Computed values

Ga2BiBr in R3m / GLLB-SC / electron effective mass 0.09 m_e
ZrHf₃Si₄ in Pmm2, in the ZrTi₃Si₄ lattice / DFT (LDA) / calculated band gap 0.00 eV
CsBiO₃ in Pm-3m, in the RbBiO₃ lattice / DFT (LDA) / longitudinal speed of sound in a polycrystal 5.151 km/s / transverse speed of sound in a polycrystal 3.035 km/s / elastic Debye temperature 403.3 K
Al2SeS in P-3m1 / r²SCAN+D3(BJ) (remark: doubtful: it includes the strain energy of another functional's geometry) / formation energy -0.93 eV/atom
Ge₂Bi₂SeSTe₃ in Cm, P = 4 GPa / DFT-PBEsol / longest distance from Ge to its first shell of neighbours 3.030 Å / change in volume -8.572 %
Ti₃Ru₅RhAl₃ in P4mm, uniaxial strain ε = +1.5% along [100] / DFT-PBE / volume 14.2 Å³/atom
Fe8Co5Ni3 in P2/m, +1.6% biaxial strain in the (001) plane / DFT-PBEsol / density of states within about 0.4 eV of the Fermi level 0.959 states/eV per atom / spin polarisation near the Fermi level -65.52 % / largest spin moment on one atom 2.786 μB
AuSbPBr in P3m1, P = 0.5 GPa / PBE+D3(BJ) (remark: doubtful) / shortest distance from Au to its first shell of neighbours 2.209 Å